Within r²SCAN, HfTiPd6 (P4/mmm) is found to have a shear modulus of 93.2 GPa, a Young's modulus of 241 GPa, a Poisson ratio of 0.29, a density of 11.8 g/cm³, a hydrostatic bulk modulus of 196 GPa and a universal anisotropy index of 0.30.
LaMg2Pt4Al (R-3m) was studied in r²SCAN, where its colour CIELAB (L*) equals 85, its colour CIELAB (a*) equals -3, its colour CIELAB (b*) equals 10 and its colour CIELAB (C*) equals 11.
TiTa3Mo (Cm) was studied in r²SCAN, where its formation energy equals -0.04 eV/atom.
Within r2SCAN+rVV10, BaGeAs2 (I-42d) is found to have a formation energy of -0.72 eV/atom.